DFT results

HSE06 predicts that tetragonal MnHgS2 in P-4m2, No. 115 has a calculated electronic band gap of 1.96 eV.
PBEsol predicts that tetragonal ordered Li2MgGa0.5Al0.5 in P-4m2, No. 115 has a ρ_ph(300 K) along the most conductive axis of 8.78 μΩ·cm, a maximum-to-minimum directional resistivity ratio of 1.16, a resistivity of a square wire of width 8 nm at room temperature of 22.8 μΩ·cm and a phonon-limited mass resistivity at room temperature of 18.7 μΩ cm g/cm³.
r2SCAN+rVV10 gives orthorhombic KBiI4O12 in P21212, No. 18 (remark: without LO-TO splitting) a highest-frequency Γ mode without LO–TO splitting of 801 cm-1.
HSE06 predicts that monoclinic CsGeBrCl2 in Cm, No. 8 has a calculated electronic band gap of 1.74 eV.
r2SCAN gives monoclinic Ga2GeO5 in C2/m, No. 12 a net magnetic moment μ of 0.00 Bohr magnetons per atom.
r2SCAN+D4 with independent particles and r2SCAN+D4's gap gives orthorhombic germanium(IV) selenide in Pna21, No. 33 an ion-clamped dielectric constant within the independent-particle approximation (IPA) of 7.89 and a difference in optical absorption threshold between polarizations of 0.13 eV.
r2SCAN predicts that ScZrN2 in P4/mmm has a 300 K resistivity of 8-nm-wide square nanowires calculated with the r²SCAN functional of 19.7 μΩ·cm.
r2SCAN+rVV10 gives orthorhombic SnIF in Pnma, No. 62 a net magnetic moment μ of 0.00 Bohr magnetons per atom.